Ba₅Bi₂P (space group P1̄, #2) was studied in rev-vdW-DF2, where its density of states N(E) averaged over approximately EF ± 0.4 eV equals 0.587 states/eV per atom. Sr₃LaFe₄O₁₂ (space group Im3̄m, #229) was studied in BEEF-vdW, where its density of states N(E) averaged over approximately EF ± 0.4 eV equals 0.318 states/eV per atom and its highest spin moment of any atom equals 2.883 μB. P substituting for As in SrRh6GeAs3 (space group P-6m2) (1 in 9) was studied in v2-sregTM, where its density of states N(E) averaged over approximately EF ± 0.4 eV equals 0.468 states/eV per atom. CuGa₄Al (space group I4/mcm, #140) was studied in r2SCAN meta-GGA, where its density of states N(E) averaged over approximately EF ± 0.4 eV equals 0.289 states/eV per atom. A neutral Co antisite on the Ti site (Co_Ti) (11-fold site) in Ti₆CoS₂ (space group P31m, #157) (supercell size: 27 atoms) was studied in DFT (PBEsol), where its density of states N(E) averaged over approximately EF ± 0.4 eV equals 0.809 states/eV per atom. Within SG4, Au6Ag (space group P4/mmm) is found to have a density of states N(E) averaged over approximately EF ± 0.4 eV of 0.254 states/eV per atom. Within r2SCAN meta-GGA, the neutral Ir vacancy (V_Ir) (site 1 of 2) in Ir₃CuAl₄ (space group P4/mmm, #123) (supercell size: 32 atoms) is found to have a density of states N(E) averaged over approximately EF ± 0.4 eV of 0.227 states/eV per atom. Within WC, the neutral Ba vacancy (V_Ba) (next to 10 Ba and 2 La) in Ba₈La (space group I4/mmm, #139) (supercell size: 27 atoms) is found to have a density of states N(E) averaged over approximately EF ± 0.4 eV of 1.469 states/eV per atom. In incorporated on the Ag sublattice (In_Ag) in AgCu₆ (space group I4/mmm, #139) (substituted fraction x = 1/5) was studied in r2SCAN meta-GGA, where its density of states N(E) averaged over approximately EF ± 0.4 eV equals 0.285 states/eV per atom. ordered Fe₃Ge₀.₅Si₀.₅ (space group P4/mmm, #123) was studied in SCAN+rVV10, where its density of states N(E) averaged over approximately EF ± 0.4 eV equals 0.547 states/eV per atom, its spin polarisation near the Fermi level equals -11.28 % and its highest spin moment of any atom equals 2.490 μB. Within DFT (PBEsol), Au₃ZnSn₃ (space group R3̄, #148) is found to have a density of states N(E) averaged over approximately EF ± 0.4 eV of 0.393 states/eV per atom. Within HSE06 hybrid DFT, VWIr₂ (space group P4/mmm, #123) is found to have a density of states N(E) averaged over approximately EF ± 0.4 eV of 0.582 states/eV per atom. Sc3SnO (space group C2/m) was studied in SG4, where its density of states N(E) averaged over approximately EF ± 0.4 eV equals 0.863 states/eV per atom. CaVB₄ (space group P6/mmm, #191) was studied in revTPSS, where its density of states N(E) averaged over approximately EF ± 0.4 eV equals 0.333 states/eV per atom. La₆RuPt₂Pd (space group R3, #146) was studied in r2SCAN meta-GGA, where its density of states N(E) averaged over approximately EF ± 0.4 eV equals 0.781 states/eV per atom. Within SOGGA, the neutral Ta vacancy (V_Ta) (site 2 of 2) in Ta₃Mo (space group Immm, #71) (supercell size: 36 atoms) is found to have a density of states N(E) averaged over approximately EF ± 0.4 eV of 0.972 states/eV per atom. The neutral Ba vacancy (V_Ba) (14-fold site) in Ba₅Pt₂In (space group Fmmm, #69) (supercell size: 32 atoms) was studied in DFT (PBEsol), where its density of states N(E) averaged over approximately EF ± 0.4 eV equals 0.738 states/eV per atom. Within r2SCAN meta-GGA, the neutral Al vacancy (V_Al) (site 2 of 3) in RuCu₄Al₁₀ (space group I4/mmm, #139) (supercell size: 30 atoms) is found to have a density of states N(E) averaged over approximately EF ± 0.4 eV of 0.372 states/eV per atom. S incorporated on the Se sublattice (S_Se) (site 2 of 4) in Mo₃VSe₈ (space group Pmm2, #25) (doped with 3.12% sulfur) was studied in HSE03, where its density of states N(E) averaged over approximately EF ± 0.4 eV equals 0.269 states/eV per atom. Mn incorporated on the Ru sublattice (Mn_Ru) (5-fold site) in LaRu₂Sb₂ (space group Cmme, #67) (substituted fraction x = 1/12) was studied in HSE06 hybrid DFT, where its density of states N(E) averaged over approximately EF ± 0.4 eV equals 0.426 states/eV per atom, its spin polarisation near the Fermi level equals -4.24 %, its net spin magnetisation per cell equals 4.3 μB and its highest spin moment of any atom equals 4.209 μB. Au incorporated on the Fe sublattice (Au_Fe) in MnFe₂Si (space group Fm3̄m, #225) (substituted fraction x = 1/16) was studied in r2SCAN meta-GGA (remark: doubtful), where its density of states N(E) averaged over approximately EF ± 0.4 eV equals 0.707 states/eV per atom, its spin polarisation near the Fermi level equals 82.91 %, its net spin magnetisation per cell equals 27.01 μB and its highest spin moment of any atom equals 2.927 μB. Within HSE12s, K substituting for La (3-fold site) in La5Pt2Sn (space group Fmmm) (1 in 20) is found to have a density of states N(E) averaged over approximately EF ± 0.4 eV of 0.812 states/eV per atom. Within vdW-DF3-opt2, Sc₄AsS₂ (space group P2₁/m, #11) is found to have a density of states N(E) averaged over approximately EF ± 0.4 eV of 0.613 states/eV per atom. Within r²SCAN-L, In incorporated on the Pt sublattice (In_Pt) in TiPtSe₃Te (space group P3m1, #156) (substituted fraction x = 1/4) is found to have a density of states N(E) averaged over approximately EF ± 0.4 eV of 0.489 states/eV per atom.